monoclinic Mo-W-Co-Pt compound MoWCo₃Pt₄ (Cm) | GGA-PBEsol | magnetic moment 0.31 μB per atom
Y2Ti2Ga2B (C2/m) | MACE-MPA-0 (machine-learned potential) | elastic Debye temperature 282.5 K
RhPt12In3 (P4/mmm), neutral Rh-on-In antisite (site 2 of 2), 32-atom cell | GGA-PBEsol | density of states within about 0.4 eV of the Fermi level 1.004 states/eV per atom
WMoPtAl9 (P312), Zn substituting for Al (site 4 of 4), 1 in 27 | HSE | density of states within about 0.4 eV of the Fermi level 0.339 states/eV per atom
orthorhombic YAgSeTe (Cmm2), neutral Y-site vacancy (next to 4 Se and 2 Te), 32-atom cell, from the pure elements | GGA-PBEsol | formation energy 6.19 eV
triclinic Sn₇Ge₉ (tin germanide) (P1), neutral Sn-site vacancy (site 6 of 7), 32-atom cell | r²SCAN | mean outward shift of the defect site's first shell of neighbours -0.439 Å | largest shift of a host atom 0.553 Å
cubic Nb-V-Mo compound NbVMo₂(110) surface (Fm-3m), 6.6 Å film | HSE | density of states within about 0.2 eV of the Fermi level 0.929 states/eV per atom
cubic Y-U-Bi compound YU₃Bi₄ (Pm-3m) | HSE | magnetic moment 1.12 μB per atom